Computed values

Calculations on LiPd2Sb in Fm-3m, No. 225 with r2SCAN+rVV10 yield a ratio of the second-greatest to the greatest of the three principal plasma energies of 1, a share of sunlight that a flat surface absorbs of 32 %, a transmittance of daylight through a film 10 nm thick of 69 %, a plasmonic quality −ε1/ε2 at 633 nm of 1.47, a reflectance at 633 nm of 65 % and a contrast of the reflectance between polarisations at 633 nm of 0 points.
With DFT-r2SCAN, we obtain for CuCr2Te4 in Fd-3m a ratio of the second-greatest to the greatest of the three principal plasma energies of 1, a share of sunlight that a flat surface absorbs of 61 %, a transmittance of daylight through a film 10 nm thick of 36 %, a plasmonic quality −ε1/ε2 at 633 nm of 0.00, a reflectance at 633 nm of 35 % and a contrast of the reflectance between polarisations at 633 nm of 0 points.
Calculations on Pt2MnSi in Cmcm, No. 63 with DFT-r2SCAN yield a ratio of the second-greatest to the greatest of the three principal plasma energies of 0.76, a share of sunlight that a flat surface absorbs of 49 %, a transmittance of daylight through a film 10 nm thick of 25 %, a plasmonic quality −ε1/ε2 at 633 nm of 0.00, a reflectance at 633 nm of 49 % and a contrast of the reflectance between polarisations at 633 nm of 11 points.
With r2SCAN+rVV10, we obtain for Sc5In2Bi2 in Cmce, No. 64 a ratio of the second-greatest to the greatest of the three principal plasma energies of 0.93, a share of sunlight that a flat surface absorbs of 51 %, a transmittance of daylight through a film 200 nm thick of 0.00 %, a plasmonic quality −ε1/ε2 at 555 nm of 0.00, a reflectance at 555 nm of 41 % and a contrast of the reflectance between polarisations at 555 nm of 8 points.
Calculations on Nb8V in I4/mmm with DFT-r2SCAN yield a ratio of the second-greatest to the greatest of the three principal plasma energies of 0.84, a share of sunlight that a flat surface absorbs of 31 %, a transmittance of daylight through a film 10 nm thick of 20 %, a plasmonic quality −ε1/ε2 at 633 nm of 0.20, a reflectance at 633 nm of 58 % and a contrast of the reflectance between polarisations at 633 nm of 0 points.
With DFT-r2SCAN, we obtain for ScTc in Pmma, No. 51 a ratio of the second-greatest to the greatest of the three principal plasma energies of 0.79, a share of sunlight that a flat surface absorbs of 33 %, a transmittance of daylight through a film 200 nm thick of 0.00 %, a plasmonic quality −ε1/ε2 at 555 nm of 0.07, a reflectance at 555 nm of 47 % and a contrast of the reflectance between polarisations at 555 nm of 3 points.
With r2SCAN+rVV10, we obtain for Zr4Al2S in C2/m, No. 12 a ratio of the second-greatest to the greatest of the three principal plasma energies of 0.66, a share of sunlight that a flat surface absorbs of 47 %, a transmittance of daylight through a film 10 nm thick of 26 %, a plasmonic quality −ε1/ε2 at 633 nm of 0.00, a reflectance at 633 nm of 51 % and a contrast of the reflectance between polarisations at 633 nm of 6 points.
Calculations on Co6Si2B in P-62m, No. 189 with DFT-r2SCAN yield a ratio of the second-greatest to the greatest of the three principal plasma energies of 0.25, a share of sunlight that a flat surface absorbs of 45 %, a transmittance of daylight through a film 200 nm thick of 0.00 %, a plasmonic quality −ε1/ε2 at 555 nm of 0.00, a reflectance at 555 nm of 51 % and a contrast of the reflectance between polarisations at 555 nm of 8 points.
Calculations on Pt2GaSb in Pmn21, No. 31 with r2SCAN+rVV10 yield a ratio of the second-greatest to the greatest of the three principal plasma energies of 0.95, a share of sunlight that a flat surface absorbs of 43 %, a transmittance of daylight through a film 10 nm thick of 19 %, a plasmonic quality −ε1/ε2 at 633 nm of 0.00, a reflectance at 633 nm of 54 % and a contrast of the reflectance between polarisations at 633 nm of 9 points.
Calculations on Y3CuO in Cmcm with DFT-r2SCAN yield a ratio of the second-greatest to the greatest of the three principal plasma energies of 0.75, a share of sunlight that a flat surface absorbs of 47 %, a transmittance of daylight through a film 10 nm thick of 39 %, a plasmonic quality −ε1/ε2 at 633 nm of 0.37, a reflectance at 633 nm of 58 % and a contrast of the reflectance between polarisations at 633 nm of 13 points.
With DFT-r2SCAN, we obtain for Nd2Ga2Ge in Cmcm a ratio of the second-greatest to the greatest of the three principal plasma energies of 0.80, a share of sunlight that a flat surface absorbs of 52 %, a transmittance of daylight through a film 10 nm thick of 27 %, a plasmonic quality −ε1/ε2 at 633 nm of 0.00, a reflectance at 633 nm of 43 % and a contrast of the reflectance between polarisations at 633 nm of 4 points.
With DFT-r2SCAN, we obtain for Sc7Al3 in Immm a ratio of the second-greatest to the greatest of the three principal plasma energies of 0.95, a share of sunlight that a flat surface absorbs of 46 %, a transmittance of daylight through a film 10 nm thick of 32 %, a plasmonic quality −ε1/ε2 at 800 nm of 0.119, a reflectance at 800 nm of 59 % and a contrast of the reflectance between polarisations at 800 nm of 3 points.
With r2SCAN+rVV10, we obtain for V5Cr in Cmmm, No. 65 a ratio of the second-greatest to the greatest of the three principal plasma energies of 0.86, a share of sunlight that a flat surface absorbs of 37 %, a transmittance of daylight through a film 10 nm thick of 18 %, a plasmonic quality −ε1/ε2 at 633 nm of 0.00, a reflectance at 633 nm of 53 % and a contrast of the reflectance between polarisations at 633 nm of 2 points.
Calculations on PtSi2 in Pnnm, No. 58 with DFT-r2SCAN yield a ratio of the second-greatest to the greatest of the three principal plasma energies of 0.69, a share of sunlight that a flat surface absorbs of 55 %, a transmittance of daylight through a film 10 nm thick of 34 %, a plasmonic quality −ε1/ε2 at 633 nm of 0.00, a reflectance at 633 nm of 36 % and a contrast of the reflectance between polarisations at 633 nm of 7 points.
Calculations on CaNiRuB2 in Fdd2, No. 43 with DFT-r2SCAN yield a ratio of the second-greatest to the greatest of the three principal plasma energies of 0.80, a share of sunlight that a flat surface absorbs of 49 %, a transmittance of daylight through a film 10 nm thick of 24 %, a plasmonic quality −ε1/ε2 at 633 nm of 0.00, a reflectance at 633 nm of 50 % and a contrast of the reflectance between polarisations at 633 nm of 2 points.
Calculations on ScRuSn in I4/mmm with DFT-r2SCAN yield a ratio of the second-greatest to the greatest of the three principal plasma energies of 1, a share of sunlight that a flat surface absorbs of 50 %, a transmittance of daylight through a film 10 nm thick of 17 %, a plasmonic quality −ε1/ε2 at 250 nm of 0.268, a reflectance at 250 nm of 47 % and a contrast of the reflectance between polarisations at 250 nm of 11 points.
Calculations on Ta2Ni9Cu in P4/mmm, No. 123 with DFT-r2SCAN yield a ratio of the second-greatest to the greatest of the three principal plasma energies of 1, a share of sunlight that a flat surface absorbs of 37 %, a transmittance of daylight through a film 10 nm thick of 13 %, a plasmonic quality −ε1/ε2 at 633 nm of 0.04, a reflectance at 633 nm of 64 % and a contrast of the reflectance between polarisations at 633 nm of 6 points.
Calculations on Nb2Cr2C3 in C2/m, No. 12 with DFT-r2SCAN yield a ratio of the second-greatest to the greatest of the three principal plasma energies of 1, a share of sunlight that a flat surface absorbs of 44 %, a transmittance of daylight through a film 10 nm thick of 22 %, a plasmonic quality −ε1/ε2 at 633 nm of 0.00, a reflectance at 633 nm of 53 % and a contrast of the reflectance between polarisations at 633 nm of 5 points.
Calculations on TiNiSi-type LaPdSn with DFT-r2SCAN yield a ratio of the second-greatest to the greatest of the three principal plasma energies of 0.89, a share of sunlight that a flat surface absorbs of 51 %, a transmittance of daylight through a film 10 nm thick of 28 %, a plasmonic quality −ε1/ε2 at 800 nm of 0.00, a reflectance at 800 nm of 48 % and a contrast of the reflectance between polarisations at 800 nm of 13 points.
With r2SCAN+rVV10, we obtain for Dy3Pd2In3 in Cmcm a ratio of the second-greatest to the greatest of the three principal plasma energies of 0.72, a share of sunlight that a flat surface absorbs of 40 %, a transmittance of daylight through a film 200 nm thick of 0.00 %, a plasmonic quality −ε1/ε2 at 555 nm of 0.26, a reflectance at 555 nm of 51 % and a contrast of the reflectance between polarisations at 555 nm of 18 points.
Calculations on ZrNbCu in P4/nmm, No. 129 with DFT-r2SCAN yield a ratio of the second-greatest to the greatest of the three principal plasma energies of 1, a share of sunlight that a flat surface absorbs of 40 %, a transmittance of daylight through a film 200 nm thick of 0.00 %, a plasmonic quality −ε1/ε2 at 555 nm of 0.00, a reflectance at 555 nm of 55 % and a contrast of the reflectance between polarisations at 555 nm of 3 points.
With r2SCAN+rVV10, we obtain for BiIn2Te3 in Immm a ratio of the second-greatest to the greatest of the three principal plasma energies of 0.86, a share of sunlight that a flat surface absorbs of 36 %, a transmittance of daylight through a film 10 nm thick of 18 %, a plasmonic quality −ε1/ε2 at 633 nm of 0.16, a reflectance at 633 nm of 60 % and a contrast of the reflectance between polarisations at 633 nm of 12 points.
With DFT-r2SCAN, we obtain for Zr3Si2 in P4/mbm, No. 127 a ratio of the second-greatest to the greatest of the three principal plasma energies of 0.87, a share of sunlight that a flat surface absorbs of 47 %, a plasmonic quality −ε1/ε2 at 1550 nm of 0.27, a reflectance at 1550 nm of 66 % and a contrast of the reflectance between polarisations at 1550 nm of 1 points.
Calculations on Ti4CN in Imma, No. 74 with r2SCAN+rVV10 yield a ratio of the second-greatest to the greatest of the three principal plasma energies of 0.97, a share of sunlight that a flat surface absorbs of 45 %, a transmittance of daylight through a film 10 nm thick of 28 %, a plasmonic quality −ε1/ε2 at 1064 nm of 0.14, a reflectance at 1064 nm of 62 % and a contrast of the reflectance between polarisations at 1064 nm of 4 points.
With DFT-r2SCAN, we obtain for Mg2ZrSn in P4/nmm, No. 129 a ratio of the second-greatest to the greatest of the three principal plasma energies of 0.79, a share of sunlight that a flat surface absorbs of 41 %, a transmittance of daylight through a film 200 nm thick of 0.00 %, a plasmonic quality −ε1/ε2 at 555 nm of 0.00, a reflectance at 555 nm of 53 % and a contrast of the reflectance between polarisations at 555 nm of 0 points.
With DFT-r2SCAN, we obtain for fct CoPt a ratio of the second-greatest to the greatest of the three principal plasma energies of 1, a share of sunlight that a flat surface absorbs of 32 %, a transmittance of daylight through a film 10 nm thick of 16 %, a plasmonic quality −ε1/ε2 at 300 nm of 0.53, a reflectance at 300 nm of 54 % and a contrast of the reflectance between polarisations at 300 nm of 0 points.
Calculations on Cu8Ge in I4/mmm with DFT-r2SCAN yield a ratio of the second-greatest to the greatest of the three principal plasma energies of 0.91, a share of sunlight that a flat surface absorbs of 21 %, a transmittance of daylight through a film 10 nm thick of 40 %, a plasmonic quality −ε1/ε2 at 633 nm of 1.94, a reflectance at 633 nm of 80 % and a contrast of the reflectance between polarisations at 633 nm of 0 points.
With DFT-r2SCAN, we obtain for Zr3Zn3N in Fd-3m, No. 227 a ratio of the second-greatest to the greatest of the three principal plasma energies of 1, a share of sunlight that a flat surface absorbs of 46 %, a transmittance of daylight through a film 200 nm thick of 0.00 %, a plasmonic quality −ε1/ε2 at 555 nm of 0.00, a reflectance at 555 nm of 49 % and a contrast of the reflectance between polarisations at 555 nm of 0 points.
With DFT-r2SCAN, we obtain for Ti2TaC3 in Pnma, No. 62 a ratio of the second-greatest to the greatest of the three principal plasma energies of 0.95, a share of sunlight that a flat surface absorbs of 50 %, a transmittance of daylight through a film 10 nm thick of 35 %, a plasmonic quality −ε1/ε2 at 633 nm of 0.00, a reflectance at 633 nm of 35 % and a contrast of the reflectance between polarisations at 633 nm of 0 points.
With r2SCAN+rVV10, we obtain for Co4Ni3 in R-3m, No. 166 a ratio of the second-greatest to the greatest of the three principal plasma energies of 1, a share of sunlight that a flat surface absorbs of 28 %, a plasmonic quality −ε1/ε2 at 800 nm of 0.63, a reflectance at 800 nm of 71 % and a contrast of the reflectance between polarisations at 800 nm of 3 points.
Calculations on Sc3GeTe2 in R-3m, No. 166 with DFT-r2SCAN yield a ratio of the second-greatest to the greatest of the three principal plasma energies of 1, a share of sunlight that a flat surface absorbs of 59 %, a transmittance of daylight through a film 10 nm thick of 39 %, a plasmonic quality −ε1/ε2 at 633 nm of 0.00, a reflectance at 633 nm of 42 % and a contrast of the reflectance between polarisations at 633 nm of 17 points.
With DFT-r2SCAN, we obtain for Zr5Sn3O in P63/mcm, No. 193 a ratio of the second-greatest to the greatest of the three principal plasma energies of 0.57, a share of sunlight that a flat surface absorbs of 49 %, a transmittance of daylight through a film 200 nm thick of 0.00 %, a plasmonic quality −ε1/ε2 at 555 nm of 0.00, a reflectance at 555 nm of 47 % and a contrast of the reflectance between polarisations at 555 nm of 4 points.